Calculated properties

At the r2SCAN+U level, Ni(VO)$_{2}$(PO$_{4}$)$_{2}$ (space group No. 14) (calculated at 600 K) shows a κ$_{L}$ along a in a single 100 nm grain of 3.1 W m⁻¹ K⁻¹, a lattice thermal conductivity κ$_{L}$ of an individual 100 nm crystallite along the b axis of 2.5 W m⁻¹ K⁻¹ and a κ$_{L}$ along c in a single 100 nm grain of 2.2 W m⁻¹ K⁻¹.